Formula & Symmetry & System & Functional & Remark & Result \\
\hline
YCuSi & #129 & under 1.5 GPa & AM05 & - & DOS near EF (about ±0.2 eV) 0.395 states/eV per atom \\
potarite (PdHg) & P4/mmm & +4.5% shear strain between [100] and [001] & LDA & - & DOS near EF (about ±0.2 eV) 0.265 states/eV per atom; avg. Fermi velocity vF 10.00 10⁵ m/s; E_strain 8.615 meV atom⁻¹; shear stress 3.564 GPa \\
RuIrNi₂Al₄ & #25 & - & LDA & - & DOS near EF (about ±0.2 eV) 0.441 states/eV per atom \\
AgSb2PSe2 & I-4m2 & - & PBEsol+D3(BJ) & - & DOS near EF (about ±0.2 eV) 0.419 states/eV per atom \\
LaNiAl & #189 & - & PBEsol & - & DOS near EF (about ±0.2 eV) 0.720 states/eV per atom \\
Zr₄Nb₅ & #164 & constrained to the Ta₄Nb₅ lattice & PBEsol & - & DOS near EF (about ±0.2 eV) 1.707 states/eV per atom \\
TaNi₆Ga & #123 & - & PBEsol & - & DOS near EF (about ±0.2 eV) 0.211 states/eV per atom \\
ordered Ti₀.₅Zr₀.₅N & #187 & - & HSE06 & - & DOS near EF (about ±0.2 eV) 0.231 states/eV per atom; avg. Fermi velocity vF 5.884 10⁵ m/s \\
Fr₂CuBr₅ & #123 & - & r2SCAN & - & DOS near EF (about ±0.2 eV) 0.568 states/eV per atom \\
MnTiSb2 & P-3m1 & on the lattice of MnHfSb2 & PBEsol & - & DOS near EF (about ±0.2 eV) 0.745 states/eV per atom; avg. Fermi velocity vF 3.413 10⁵ m/s; spin polarization around the Fermi energy 5.40 %; isotropic shear modulus μ (Hill approximation) 41.03 GPa; aggregate Young's modulus Y (VRH) 100.4 GPa; single-crystal elastic constant C11 96.59 GPa \\
W₃Mo₄ & #42 & under 6 GPa & MS-B86bl & - & DOS near EF (about ±0.2 eV) 0.550 states/eV per atom \\
Ba₂AgMg₄Al₃ & #115 & - & BEEF-vdW & - & DOS near EF (about ±0.2 eV) 0.607 states/eV per atom \\
ZnInF6 & R-3 & -1.2% uniaxial strain along [0001] & PBEsol & - & DOS near EF (about ±0.2 eV) 1.035 states/eV per atom; E_strain 0.017 meV atom⁻¹; uniaxial stress (tension positive) -0.436 GPa \\
Pt4FeZn3 & I4/mmm & - & rMS-RPBEl & - & DOS near EF (about ±0.2 eV) 0.264 states/eV per atom; spin polarization around the Fermi energy -18.53 %; highest spin moment of any atom 3.324 Bohr magnetons \\
LuFeGe₂ & #63 & under biaxial strain of -1.5% in the (001) plane & r2SCAN & - & DOS near EF (about ±0.2 eV) 0.747 states/eV per atom; E_strain 1.761 meV atom⁻¹; mean biaxial stress (tension positive) -1.303 GPa \\
Ba₂Au₃Sn₄As & #115 & - & r2SCAN+SOC & - & DOS near EF (about ±0.2 eV) 0.396 states/eV per atom \\
FeCu3Ni3 & I4mm & - & r2SCAN & - & DOS near EF (about ±0.2 eV) 0.899 states/eV per atom; spin polarization around the Fermi energy -52.17 %; highest spin moment of any atom 2.972 Bohr magnetons \\
Fe₂Co₂Al & #166 & - & r2SCAN & - & DOS near EF (about ±0.2 eV) 0.423 states/eV per atom; spin polarization around the Fermi energy -26.58 %; isotropic shear modulus μ (Hill approximation) 107.3 GPa; aggregate Young's modulus Y (VRH) 267.0 GPa; single-crystal elastic constant C11 349.2 GPa; single-crystal elastic constant C12 95.34 GPa \\
CrMn₂Ir & #225 & - & rSCAN & doubtful: the run may have ended in a false, metastable or unconverged electronic or spin state & DOS near EF (about ±0.2 eV) 1.209 states/eV per atom; avg. Fermi velocity vF 2.069 10⁵ m/s; spin polarization around the Fermi energy 75.94 %; highest spin moment of any atom 3.749 Bohr magnetons \\
YAl₂BP₄ & #44 & - & LDA & - & DOS near EF (about ±0.2 eV) 0.309 states/eV per atom \\
Y2WMoSi2C & Cm & -1% uniaxial strain along [001] & PBEsol & - & DOS near EF (about ±0.2 eV) 0.264 states/eV per atom; E_strain 0.860 meV atom⁻¹; uniaxial stress (tension positive) -1.564 GPa \\
PtCd₂Ag₂ & #8 & - & PBEsol & - & DOS near EF (about ±0.2 eV) 0.314 states/eV per atom \\
copper germanium sulfide & #44 & +1.5% (001) biaxial strain, out-of-plane dimension fixed & vdW-DF3-opt1 & - & DOS near EF (about ±0.2 eV) 0.114 states/eV per atom \\
Sc₃Ni₂Ag & #123 & under biaxial strain of -1.2% in the (100) plane & OFR2 & - & DOS near EF (about ±0.2 eV) 0.704 states/eV per atom \\
Ba₄AsS₃ & #221 & - & MS2 & - & DOS near EF (about ±0.2 eV) 0.520 states/eV per atom \\
SrPdNiZn₅ & #44 & - & r2SCAN & - & DOS near EF (about ±0.2 eV) 0.442 states/eV per atom \\
FeCo₃N & #221 & +2.4% [110] uniaxial strain & PBEsol & - & DOS near EF (about ±0.2 eV) 0.814 states/eV per atom; spin polarization around the Fermi energy -68.88 %; highest spin moment of any atom 3.042 Bohr magnetons; magneto-crystalline anisotropy energy per atom (positive values indicate an easy axis) 0.009 meV atom⁻¹; magneto-crystalline anisotropy energy (MAE) per volume (positive values favour an easy axis) 0.146 MJ/m³; M_orb for the most magnetic atomic species 0.079 Bohr magnetons \\
Fe6GaGe & P-6m2 & -3% biaxial strain in the (0001) plane & r2SCAN & - & DOS near EF (about ±0.2 eV) 0.537 states/eV per atom; spin polarization around the Fermi energy -30.63 %; highest spin moment of any atom 2.520 Bohr magnetons; E_strain 23.02 meV atom⁻¹; mean biaxial stress (tension positive) -11.01 GPa \\
Nb₄VC₄ & #87 & constrained to the Nb₄ZrC₄ lattice & PBEsol & - & DOS near EF (about ±0.2 eV) 0.505 states/eV per atom; spin polarization around the Fermi energy -5.87 %; highest spin moment of any atom 0.743 Bohr magnetons \\
ReFeCoGe & #216 & - & PBEsol & - & DOS near EF (about ±0.2 eV) 0.916 states/eV per atom; avg. Fermi velocity vF 2.290 10⁵ m/s; spin polarization around the Fermi energy 14.96 %; highest spin moment of any atom 1.614 Bohr magnetons \\
Rb₂AgNiF₆ & #225 & - & PBEsol & - & DOS near EF (about ±0.2 eV) 0.169 states/eV per atom; spin polarization around the Fermi energy 99.93 %; highest spin moment of any atom 0.949 Bohr magnetons \\
BaRhO3 & P63/mmc & - & HSE06 & - & DOS near EF (about ±0.2 eV) 0.321 states/eV per atom \\